First-principles data

Cl_Cu substitutional defect at the (112) symmetric [1-10]-tilt grain boundary in θ-CuAl2, one solute per 0.83 nm² of boundary area; RPBE (remark: not checked against measurements; the solute relaxes over 1 Å off that site); segregation energy from its most stable form, off the lattice sites beside an empty Cu site, in bulk CuAl2 (negative if bound) (most stable site) -1.33 eV